First-principles data

| Crystal | Space group | System | Method | Computed widest gap near the Fermi level [eV] | Computed gap between filled and empty levels [eV] |
|---|---|---|---|---|---|
| CdZnO2 | Pmm2 | neutral O interstitial, under +1% of biaxial strain in the (100) plane (on the ordered crystal's own axes), 32-atom cell | HSE06+D3(BJ)-ATM | 1.609 | 1.609 |
| Cs2InTlH6 | Fm-3m | cadmium at the thallium position, 1 in every 4 substituted | RPBE | 0.207 | 0.000 |